Computed values

yttrium scandium hafnium carbide (YSc<sub>2</sub>Hf<sub>3</sub>C<sub>6</sub>) [#12]
functional: TM
density of states within about 0.4 eV of the Fermi level: 0.481 states/eV per atom

famatinite Cu3SbS4 [I-42m], N substituting for S, 25% N
functional: LDA
density of states within about 0.4 eV of the Fermi level: 0.502 states/eV per atom

Mg<sub>5</sub>In intermetallic [#12], Zn-on-Mg substitution (ZnMg) (site 3 of 3), 1 out of 45
functional: mBEEF
remark: doubtful
density of states within about 0.4 eV of the Fermi level: 0.381 states/eV per atom

U<sub>3</sub>RuRh<sub>2</sub>Sn<sub>3</sub> intermetallic [#174]
functional: PBEsol
density of states within about 0.4 eV of the Fermi level: 1.868 states/eV per atom
spin polarisation near the Fermi level: 75.16 %
largest spin moment on one atom: 1.726 μB
energy of mixing from URuSn and URhSn in the P31m structure: -9.989 meV/atom

ScHf<sub>3</sub>Al<sub>8</sub> intermetallic [#8], Ga-on-Al substitution (GaAl) (site 2 of 4), 1 out of 24
functional: r2SCAN
density of states within about 0.4 eV of the Fermi level: 0.331 states/eV per atom

La2Pd4Pt2Ga [C2/m]
functional: rMS-RPBEl
density of states within about 0.4 eV of the Fermi level: 0.352 states/eV per atom

Mg<sub>4</sub>Pd<sub>3</sub>Cu intermetallic [#12]
functional: r2SCAN
density of states within about 0.4 eV of the Fermi level: 0.344 states/eV per atom

fcc Cu, substitutional Mn (MnCu), Mn doping level: 12.5%
functional: PBEsol
density of states within about 0.4 eV of the Fermi level: 0.490 states/eV per atom
spin polarisation near the Fermi level: -40.28 %
net spin moment of the cell: 3.927 μB
largest spin moment on one atom: 3.580 μB